DFT results

| formula | symmetry | system | method | remark | result |
|---|---|---|---|---|---|
| hydroxylated α-Al$_{2}$O$_{3}$(0001) slab carrying 15.3 bridging OH groups per square nanometre | - | reaction O-H* + Sn(tBu)(NMe2)3 → O-Sn(tBu)(NMe2)2* + HNMe2 (first ligand exchange), in-plane supercell area of 1.37 nm² | rev-vdW-DF2//r²SCAN+rVV10 | not checked against measurements; other bonds change too | E(separated products) − E(separated reactants) -1.05 eV |
| rutile TiO2 with 1 Y for Ti and 1 P for Ti in 16 formula units | - | lowest arrangement found, stress-free, space group P1 | r²SCAN+rVV10 | not checked against measurements; the rutile cell can't hold a distortion that may lower it | proportion of the valence band edge derived from oxygen states 0.97; Ti contribution to the conduction band minimum 0.94; O contribution to the conduction band minimum 0.06 |
| alpha-quartz SiO2 | P3221 | Ge on Si's site next to Mg on Si's site, in its lowest form at each charge | r2SCAN meta-GGA | depends on the cell's size; not checked against measurements | relaxation volume in charge state 0 20.1 Å³; formation energy sensitivity to equibiaxial tensile strain in the (001) plane for the defect with charge 0, ∂E$_{form}$/∂ε -136 meV/%; strain derivative of the defect formation energy for uniaxial stress along [100] (tensile strain positive), charge state 0, minimum over defect orientations -113 meV/%; rate of change of the formation energy with uniaxial-stress tensile strain along [100], q = 0, highest value over orientations 15 meV/% |
| zincblende AsGa | - | S-on-As substitution complexed with H in an interstitial position, spin state with total moment 0 μB for defect charge +2 and 1 μB for defect charge +1, metastable form of the defect at charge +1 | HSE06 hybrid DFT | one charge is never the lowest (negative U); the pair isn't bound at some charges; such energies were too low in their lab check | E$_{em}$ for electron capture at q = +2 (vertical, if radiative) 0.09 eV; optical ionization energy (vertical) for electron detrapping from charge +1 0.82 eV; E$_{em}$^vert (h⁺ capture, initial q = +1) 0.54 eV; Franck-Condon photoionization energy for hole release from charge +2 1.26 eV |